Calculated properties

- Mg<sub>2</sub>Hg<sub>3</sub>Se<sub>3</sub>Te<sub>2</sub> (R3m, rhombohedral), -1.5% (0001) biaxial strain: r²SCAN volume 30 Å³/atom